First-principles data

Ta4Mo3Ir (Pmmm) was studied in HSE06, where its density of states within about 0.4 eV of the Fermi energy equals 0.427 states/eV per atom. Indium replacing magnesium (In_Mg) in Mg2HfPd9 (P4/mmm) (1 of 4 replaced) was studied in HSE06, where its density of states within about 0.4 eV of the Fermi energy equals 0.490 states/eV per atom. Molybdenum replacing hafnium (Mo_Hf) in HfZrV4 (F-43m) (1 of 4 replaced) was studied in HISS, where its density of states within about 0.4 eV of the Fermi energy equals 1.380 states/eV per atom. A neutral germanium monovacancy (V_Ge) in Ti6GeSi2 (P31m) (54-atom supercell) was studied in PBEsol, where its density of states within about 0.4 eV of the Fermi energy equals 0.768 states/eV per atom. A neutral Sc interstitial in ScFe2SnO6 (R3) (40-atom cell) was studied in PBEsol, where its density of states within about 0.4 eV of the Fermi energy equals 0.565 states/eV per atom, its net spin magnetisation per cell equals 0.025 Bohr magnetons and its largest single-site spin moment (m_max) equals 3.320 Bohr magnetons. A neutral ruthenium monovacancy (V_Ru) in RuIr3 (C2/m) (32-atom supercell) was studied in r²SCAN, where its density of states within about 0.4 eV of the Fermi energy equals 0.895 states/eV per atom. Within LDA, Fe2IrRh3Pt3 (Cm) (remark: not the ground state) is found to have a density of states within about 0.4 eV of the Fermi energy of 1.276 states/eV per atom, a spin polarization around the Fermi energy of 3.72 % and a largest single-site spin moment (m_max) of 2.615 Bohr magnetons. Au substituting for Ti in L12 TiPt3 (Pm-3m) (25% Au) was studied in LDA, where its density of states within about 0.4 eV of the Fermi energy equals 0.606 states/eV per atom. Within LDA, ZrNi3Ge2Si2 (Pm) is found to have a density of states within about 0.4 eV of the Fermi energy of 0.431 states/eV per atom. Within HSEsol, a neutral tungsten monovacancy (V_W) (site 1 of 2) in W2TiMoTe8 (Pmm2) (24-atom supercell) is found to have a density of states within about 0.4 eV of the Fermi energy of 0.436 states/eV per atom. Within SOGGA, In5Ga2Te5Se2 (Cm) is found to have a density of states within about 0.4 eV of the Fermi energy of 0.413 states/eV per atom. SrMg2Rh (R3m) was studied in r²SCAN-L, where its density of states within about 0.4 eV of the Fermi energy equals 0.509 states/eV per atom. MgV4AlC2 (P-6m2) was studied in HSE06, where its density of states within about 0.4 eV of the Fermi energy equals 0.443 states/eV per atom. Bismuth replacing polonium (Bi_Po) (next to 2 La and 4 Y) in LaY3Po4 (Pm-3m) (1 of 16 replaced) was studied in r²SCAN+SOC, where its density of states within about 0.4 eV of the Fermi energy equals 0.700 states/eV per atom. Within mTASK, Sr3ScIn12 (P4/mmm) is found to have a density of states within about 0.4 eV of the Fermi energy of 0.439 states/eV per atom. Ta3NbAu8 (Immm) was studied in HSE06, where its density of states within about 0.4 eV of the Fermi energy equals 0.238 states/eV per atom and its formation energy referenced to the P6/mmm phases of NbAu2 and TaAu2 equals -2.567 meV per atom. Iridium replacing cobalt (Ir_Co) (8-fold site) in Co3Cu2Al8 (Cmmm) (1 of 6 replaced) was studied in r²SCAN, where its density of states within about 0.4 eV of the Fermi energy equals 0.334 states/eV per atom. Within HISS, Ge substituting for Se in 2H-NbSe2 (P63/mmc) (1 in 16) (remark: doubtful: the cells may differ in a second way, such as a distortion that only some of them made, so their differences needn't come from the stated change) is found to have a density of states within about 0.4 eV of the Fermi energy of 0.358 states/eV per atom. Within PBEsol, a neutral rhodium antisite on the tantalum site (Rh_Ta) in TaRuRh2 (P4/mmm) (32-atom supercell) is found to have a density of states within about 0.4 eV of the Fermi energy of 0.856 states/eV per atom. Within MS-PBEl, a sheet of TaMo2S6 is found to have a density of states within about 0.4 eV of the Fermi energy of 0.292 states/eV per atom. A neutral copper antisite on the palladium site (Cu_Pd) (next to 4 Cu and 8 Pd) in NbPd6Cu (P4/mmm) (32-atom supercell) was studied in r²SCAN, where its density of states within about 0.4 eV of the Fermi energy equals 0.650 states/eV per atom. Pd2Al (Pnma) was studied in MS-B86bl, where its density of states within about 0.4 eV of the Fermi energy equals 0.366 states/eV per atom. Germanium replacing arsenic (Ge_As) in Ti4N2AsSb (P-6m2) (1 of 4 replaced) was studied in r²SCAN, where its density of states within about 0.4 eV of the Fermi energy equals 0.517 states/eV per atom. Within PBEsol, Ba3CaNi (R-3m) is found to have a density of states within about 0.4 eV of the Fermi energy of 0.887 states/eV per atom. Sc substituting for Mo in cubic perovskite BaMoO3 (Pm-3m) (1 in 8) was studied in r²SCAN, where its density of states within about 0.4 eV of the Fermi energy equals 0.332 states/eV per atom. Within r²SCAN+rVV10, Pt2Co3Rh5Ni6 (Fmm2) is found to have a density of states within about 0.4 eV of the Fermi energy of 1.014 states/eV per atom, a spin polarization around the Fermi energy of -49.95 % and a largest single-site spin moment (m_max) of 2.188 Bohr magnetons. A neutral gallium monovacancy (V_Ga) (site 2 of 5) in Y3TiGa12 (P4/mmm) (32-atom supercell) was studied in PBEsol, where its density of states within about 0.4 eV of the Fermi energy equals 0.388 states/eV per atom. A neutral palladium antisite on the silver site (Pd_Ag) in ZrPd5Ag2 (I4/mmm) (32-atom supercell) was studied in HSE12s, where its density of states within about 0.4 eV of the Fermi energy equals 0.253 states/eV per atom. Within rev-vdW-DF2, a neutral lanthanum monovacancy (V_La) in La2Zn7Ga (P-4m2) (30-atom supercell) is found to have a density of states within about 0.4 eV of the Fermi energy of 0.534 states/eV per atom. A neutral tin monovacancy (V_Sn) (site 1 of 3) in Ni2InSn (Pmm2) (24-atom supercell) was studied in PBEsol, where its density of states within about 0.4 eV of the Fermi energy equals 0.547 states/eV per atom. Zn substituting for Pt in Sr5Pt2Sn (Fmmm) (1 in 8) was studied in PBEsol, where its density of states within about 0.4 eV of the Fermi energy equals 0.594 states/eV per atom. Within WC, TiNbPd2Si2 (Pmn21) (remark: doubtful: the average over energy may be far from the value at the Fermi level itself, and can even change the other way) is found to have a density of states within about 0.4 eV of the Fermi energy of 0.572 states/eV per atom.